At the DFT-r2SCAN level, Cl at a (101̄2)[12̄10] STGB in hcp Ru (1.46 solute atoms per nm²) (remark: this method missed its lab check) shows a segregation energy from its most stable site in bulk Ru (negative if bound) (most stable site) of -1.04 eV.